First-principles data

## Zn2P2SeS5 (P-1), (001) surface
band alignment (HSE06, as a correction to r2SCAN+rVV10) results
HER driving force of conduction-band electrons at pH 7 from HSE06: 0.64 eV
VBM offset below the O₂/H₂O redox level at pH 7 (HSE06): 1.23 eV
min(HER margin, OER margin) at pH = 7 (HSE06, most stable surface): 0.64 eV

## Si: silicon with 3 B and 1 Ga added, and 3 Si removed, in charge state −1, structure 84acb8
PBEsol results
ΔE vs. initial structure: 1.12 eV

## TlCuRh2Se4 (R3m, #160)
r2SCAN+rVV10 results
atomic volume: 20.6 Å^3/atom

## rorisite (CaClF)
r2SCAN+rVV10 results
formation energy from the elements: -3.60 eV atom⁻¹

## Ce2Hf4W9Re3 (P-3m1, #164)
GGA-PBE results
net magnetization: 0.00 Bohr magnetons per atom

## Ge-doped Si(001) with −0.5% applied strain in I ambient (Δμ_I = −0.5 eV)
LDA results
excess surface free energy per unit area: 0.691 J m⁻²
average surface stress σs: -0.0914 N/m
distance in μ from phase coexistence: 0.65 eV
ΔE_seg: -0.0318 eV

## (101) Ba2Ge surface (Pnma, #62)
RPBE results
RPBE adsorption energy of N: -0.43 eV

## H2N–Si–CH2–Si–NH2 surface dimer
GGA-PBE results
sum of the strain and steric energies: 0.60 eV per dimer
ionization potential: 3.35 eV